Simulation summary

crystal  space group  case  method  remark  result
tetragonal ZrSiO4 (zirconium(IV) silicate)  I41/amd  lanthanum–lanthanum defect pair (La_Zr–La_Zr)  HSE  -  total magnetic moment in charge state 0 0 μ_B; total magnetic moment in charge state -2 0 μ_B
alpha-Al2O3  R-3c  Cl on O's site next to Hf on Al's site  HSE  the host may rearrange around Cl_O–Hf_Al(-3); some electrons of Cl_O–Hf_Al(-3) may be the host's own; a lower state of Cl_O–Hf_Al(-3) may be missing  total magnetic moment in charge state -3 1 μ_B